First-principles data

Compound  Space group  System  Theory  Remark  Result
bare InP(110)  -  O atom (bonded to H and C, and to In of the surface) of intact adsorbed EtOH, coverage 0.68 per nm²  r²SCAN on r²SCAN+rVV10 geometries  -  Q_Bader of O (ground state) -1.22 e; atoms-in-molecules (AIM) charge on O with the core vacancy present and its charge counted -0.77 e; Bader electrons gained by the adsorbate upon core-hole creation (overestimates the charge transfer) 0.25
low-cristobalite SiO2 (101) facet terminated by single silanols at 4.9/nm²  -  surface O atom (bonded to Si, and to Hf of the adsorbate; 0.4 Å below the adsorbate-free surface's top heavy atom) beside the adsorbed product of the step Hf-O-H* + ZnEt2 → Hf-O-ZnEt* + C2H6 (earlier: HfCl4 binds at O-H and loses Cl as HCl, then H2O replaces the grafted group's Cl with OH, releasing HCl (three times)), coverage 0.61 per nm²  r²SCAN on r²SCAN+rVV10 geometries  the product may have lower forms  Q_Bader of O (ground state) -1.45 e; atoms-in-molecules (AIM) charge on O with the core vacancy present and its charge counted -0.82 e
clean (010) surface of β-Ga2O3  -  surface O atom (bonded to Ga, and to Hf of the adsorbate; 0.8 Å above the adsorbate-free surface's top heavy atom) beside the adsorbed product of the step HfCl4 → HfCl3* + Cl*, coverage 0.73 per nm²  r²SCAN on r²SCAN+rVV10 geometries  the surface is metastable, as it has a lower form; the product may have lower forms  Q_Bader of O (ground state) -1.21 e; atoms-in-molecules (AIM) charge on O with the core vacancy present and its charge counted -0.72 e
amorphous Ta2O5 between TiN(001) electrodes  -  O atom (bonded to 2 Ta at 1.84 to 2.01 Å with an angle of 163°; 4.3 Å into the amorphous Ta2O5 from the electrode's outer plane) in a stack  r2SCAN meta-GGA  one small model of the interface  topological (Bader) charge of O in the ground state -1.18 e
Mo(110) slab with a p(2×1) array of O adatoms in threefold-coordinated hollows (½ monolayer)  -  O atom (in C5H7O2; bonded to C, and to 3 Mo of the surface; one of 2 alike) of reacted acetylacetone (enol) (split into C5H7O2 (on Mo) and H (on Mo)), coverage 0.89 per nm²  r²SCAN on r²SCAN+rVV10 geometries  other products may be lower  Q_Bader of O (ground state) -1.23 e; atoms-in-molecules (AIM) charge on O with the core vacancy present and its charge counted -0.78 e; Bader electrons gained by the adsorbate upon core-hole creation (overestimates the charge transfer) 0.74
monoclinic HfO2  #14  Sn-for-Hf substitution complexed with a Sn-for-Hf substitution, charge 0  r2SCAN meta-GGA  -  Bader effective charge of an individual O atom at a distance of 1.2 Å from the defect center -1.29 e; Bader effective charge of an individual O atom at a distance of 1.5 Å from the defect center -1.33 e; Bader effective charge of an individual O atom at a distance of 2.5 Å from the defect center -1.29 e; Bader effective charge of an individual O atom at a distance of 2.6 Å from the defect center -1.33 e; average Bader charge of 2 O atoms 2.8 Å from the defect center -1.34 e; average Bader charge of 2 O atoms 3.1 Å from the defect center -1.29 e
wurtzite ZnO  #186  N-for-O substitution, charge -1, atom: O with 4 Zn at 1.95 to 2.02 Å, 3.2 Å from the defect  r2SCAN meta-GGA  -  QTAIM atomic charge of O in the ground state -1.28 e; Δq_Bader(O) relative to the pristine bulk -0.01 e
rocksalt MgO  -  B-for-Mg substitution, charge +1, atom: O with 5 Mg at 2.00 to 2.06 Å, 2.9 Å from the defect  r2SCAN meta-GGA  -  QTAIM atomic charge of O in the ground state -1.64 e; Δq_Bader(O) relative to the pristine bulk 0.03 e
c-In2O3  -  N-for-O substitution complexed with a vacancy on the In sublattice, charge +2, on the In site with 6 O at 2.13 to 2.23 Å  r2SCAN meta-GGA  -  Bader effective charge of an individual O atom at a distance of 3.4 Å from the defect center -1.26 e; Bader effective charge of an individual O atom at a distance of 3.6 Å from the defect center -1.26 e; Bader effective charge of an individual In atom at a distance of 3.6 Å from the defect center 1.92 e; Bader effective charge of an individual In atom at a distance of 3.7 Å from the defect center 1.91 e; Bader effective charge of an individual O atom at a distance of 3.9 Å from the defect center -1.28 e; Bader effective charge of an individual O atom at a distance of 4.6 Å from the defect center -1.27 e
bare (0001) surface of α-Al2O3  -  O atom (bonded to C, and to Al of the surface; accepting an H bond from O) of intact adsorbed acetylacetone (enol), coverage 0.73 per nm²  r²SCAN on r²SCAN+rVV10 geometries  at best metastable, as a reacted form is lower  Q_Bader of O (ground state) -1.31 e
bare Rh(111) surface  -  O atom (in O3Ru; bonded to Ru) of reacted RuO4 (split into O3Ru (on Rh) and O (on Rh)), coverage 1.01 per nm²  r²SCAN on r²SCAN+rVV10 geometries  other products may be lower  Q_Bader of O (ground state) -0.61 e; atoms-in-molecules (AIM) charge on O with the core vacancy present and its charge counted -0.51 e; Bader electrons gained by the adsorbate upon core-hole creation (overestimates the charge transfer) 0.94
amorphous Si3N4 with 4.3 F and 4.3 NH per nm²  -  O atom (in OH; bonded to H, and to Si of the surface; accepting an H bond from N) of reacted H2O (split into OH (on Si) and H (on N)), coverage 0.86 per nm²  r²SCAN on r²SCAN+rVV10 geometries  one small patch, and a learned potential made the glass; the surface is metastable, as it has a lower form; other products may be lower  Q_Bader of O (ground state) -1.46 e; atoms-in-molecules (AIM) charge on O with the core vacancy present and its charge counted -0.98 e; Bader electrons gained by the adsorbate upon core-hole creation (overestimates the charge transfer) 0.19